First-principles data

## zinc-blende aluminum antimonide, Al-site Ba
DD-RSH-CAM results
remark: spin-orbit coupling matters here, and is left out; this method missed its lab check
transition level above valence band (0/-1): 0.73 eV
transition level below conduction band (0/-1): 1.06 eV

## N on O's site in amorphous Ga-Zn oxide (Ga:Zn = 5:1), mean over sites
r²SCAN results
remark: a learned potential made the glass; not checked against measurements, and a related check on crystals missed
transition level above valence band (+1/-1): 0.90 eV

## cubic scandium oxide, Sc-site Ir, on the 8a site with 6 O neighbours at a mean 2.12 Å
DD-RSH-CAM results
remark: spin-orbit coupling matters here, and is left out; less sure for a partly filled d or f shell; the host's gap may be too wide
transition level above valence band (+3/+2): 1.24 eV
transition level below conduction band (+3/+2): 6.04 eV
transition level above valence band (+2/+1): 2.15 eV
transition level below conduction band (+2/+1): 5.13 eV
transition level above valence band (+1/0): 3.10 eV
transition level below conduction band (+1/0): 4.18 eV

## diamond-cubic germanium [Fd-3m, #227], Tc on a lattice site, net spin 1 μB at charge 0 and 0 μB at charge -1
HSE results
transition level above valence band (0/-1): 0.10 eV
transition level below conduction band (0/-1): 0.69 eV

## ordered Hf0.5Zr0.5O2 [Pc, #7], O-site N, on the O site with 2 Hf + 1 Zr neighbours at a mean 2.11 Å, net spin 0 μB at charge +1 and 1 μB at charge 0
DD-r²SCAN results
remark: one charge is never the lowest (negative U)
transition level above valence band (+1/0): 2.00 eV
transition level below conduction band (+1/0): 4.33 eV

## zinc-blende cadmium telluride [F-43m, #216], cadmium–tellurium divacancy, in its lowest form at each charge
DD-r²SCAN results
remark: not checked against measurements
transition level above valence band (+2/0): 0.12 eV
pressure coefficient of the transition level's height above the valence band (+2/0): -90 meV/GPa
pressure coefficient of the transition level's depth below the conduction band (+2/0): 174 meV/GPa

## ordered Mg0.75Cd0.25Te [P-43m, #215], Si interstitial, an ordered alloy
G₀W₀@r²SCAN + r²SCAN+rVV10 relaxation energies results
remark: a lower state may be missing; spin-orbit coupling matters here, and is left out; a charge may not be stable; the host's gap may be too narrow; not converged with the cell's size; not checked against measurements
transition level above valence band (-1/-2): 3.10 eV

## rutile GeO2 [P42/mnm], As on Ge's site, net spin 1 μB at charge 0 and 0 μB at charge -1
r²SCAN results
remark: one charge is never the lowest (negative U); one charge would lose its carrier to a band; this method missed its lab check
transition level above valence band (0/-1): 2.56 eV
transition level below conduction band (0/-1): -0.06 eV

## ordered Mg0.125Zn0.875Se [F-43m, #216], Mg-site Nb, an ordered alloy
HSE results
remark: less sure for a partly filled d or f shell; a charge may not be stable; the host's gap may be too narrow
transition level above valence band (+3/+2): 0.04 eV
transition level below conduction band (+3/+2): 2.46 eV

## Ni on W's site beside an adatom of H in free-standing monolayer 2H-WS2
HSE results
remark: such values missed their lab check
transition level above valence band (-1/-2): 2.56 eV
transition level below conduction band (-1/-2): -0.20 eV
transition level relative to the vacuum level (-1/-2): -3.55 eV

## hexagonal lanthanum oxide, complex formed by O-site N and La-site Zr, in its lowest form at each charge
r²SCAN results
remark: its two charges lie on unlike sites or axes; not checked against measurements
transition level above valence band (0/-2): 4.16 eV
pressure coefficient of the transition level's height above the valence band (0/-2): 13 meV/GPa
pressure coefficient of the transition level's depth below the conduction band (0/-2): -11 meV/GPa

## extra W atom in hydrogenated amorphous silicon carbide (SiC:H) with 42% H, mean over cells' lowest sites
DD-PBE0 on r²SCAN geometries results
remark: not checked against measurements; the glass is a bond-switching model; an electronic state is unsure
transition level above valence band (+2/+1): 0.51 eV
transition level above valence band (+1/0): 1.30 eV

## an adatom of Zr on free-standing monolayer 2H-MoTe2
rev-vdW-DF2 results
remark: the same atoms are lower as another defect; such values missed their lab check
transition level above valence band (+2/+1): -0.13 eV
transition level below conduction band (+2/+1): 1.24 eV
transition level relative to the vacuum level (+2/+1): -5.21 eV
transition level above valence band (+1/0): 0.74 eV
transition level below conduction band (+1/0): 0.37 eV
transition level relative to the vacuum level (+1/0): -4.34 eV

## In3AlAs4 [P-43m], interstitial Au, an ordered alloy
HSE06 + a hydrogenic model with r²SCAN's band mass results
remark: a lower state may be missing; spin-orbit coupling matters here, and is left out; less sure for a partly filled d or f shell; this method missed its lab check
transition level above valence band (+1/0): 1.04 eV
transition level below conduction band (+1/0): 0.00 eV

## ordered GeSe0.75S0.25 [P-1, #2], Co interstitial, an ordered alloy
G₀W₀@r²SCAN + r²SCAN+rVV10 relaxation energies results
remark: a lower state may be missing; less sure for a partly filled d or f shell; a charge may not be stable; not converged with the cell's size; not checked against measurements
transition level above valence band (0/-1): 0.93 eV

## O interstitial in amorphous In-Ga-Zn-O (In:Ga:Zn = 1:4:1), at a site where it rests at charge 0 as a peroxide ion, with O bonded to Ga at 1.92 Å, Ga at 1.95 Å, and O bonded to Ga at 2.03 Å, Zn at 2.06 Å
r²SCAN results
remark: a learned potential made the glass; not checked against measurements, and a related check on crystals missed; one site in one model; includes a lasting rearrangement of the glass
transition level above valence band (0/-2): 0.91 eV

## zinc-blende GaAs [F-43m], Zn on Ga's site next to a vacancy of As, net spin 1 μB at charge +1 and 0 μB at charge 0, in a metastable form at charge 0
DD-r²SCAN results
remark: one charge is never the lowest (negative U)
transition level above valence band (+1/0): 0.14 eV
transition level below conduction band (+1/0): 1.21 eV

## monoclinic ZrO2 [P21/c], interstitial C, net spin 1 μB at charge +3 and 0 μB at charge +2, in a metastable form at charge +2
r²SCAN results
remark: one charge is never the lowest (negative U); this method missed its lab check
transition level above valence band (+3/+2): 1.81 eV
transition level below conduction band (+3/+2): 2.34 eV

## 3C-SiC [F-43m], Pt on Si's site, in its lowest form at each charge
r²SCAN results
remark: the spin is unsure; not checked against measurements
transition level above valence band (+1/0): 0.93 eV
pressure coefficient of the transition level's height above the valence band (+1/0): 4 meV/GPa
pressure coefficient of the transition level's depth below the conduction band (+1/0): -6 meV/GPa

## an extra Co atom in amorphous La2O3, mean over cells' lowest sites
r²SCAN+rVV10 on r²SCAN geometries results
remark: not checked against measurements; a learned potential made the glass; charge or spin leaves the guest in some cells
transition level above valence band (+1/0): 3.02 eV

## Zn4SeS3 [P-43m], interstitial Ru, an ordered alloy
r²SCAN with HSE06 band edges results
remark: a lower state may be missing; less sure for a partly filled d or f shell; the host's gap may be too narrow
transition level above valence band (+2/+1): 1.27 eV
transition level below conduction band (+2/+1): 1.77 eV
transition level above valence band (+1/0): 1.99 eV
transition level below conduction band (+1/0): 1.04 eV
transition level above valence band (0/-1): 2.83 eV
transition level below conduction band (0/-1): 0.21 eV

## single interstitial Ir atom in a-TiSi2O6, mean over cells' lowest sites
PBEsol on r²SCAN geometries results
remark: not checked against measurements; a learned potential made the glass
transition level above valence band (+3/+2): 0.73 eV
transition level above valence band (+2/+1): 0.96 eV
transition level above valence band (+1/0): 2.20 eV
transition level above valence band (0/-1): 2.64 eV

## ordered Mg0.5Zn0.5Se [P-4m2, #115], Mg-site P, an ordered alloy
r²SCAN+rVV10 with HSE06 band edges results
remark: a charge may not be stable; the host's gap may be too narrow
transition level above valence band (+2/+1): 0.64 eV
transition level below conduction band (+2/+1): 2.30 eV

## bismuth interstitial in hydrogenated silicon nitride glass (SiN:H), 20 at.% hydrogen, mean over cells' lowest sites
PBEsol on r²SCAN geometries results
remark: not checked against measurements; the glass is a bond-switching model; the guest binds to a flaw of the glass in some cells; this method may prefer other sites
transition level above valence band (0/-1): 1.80 eV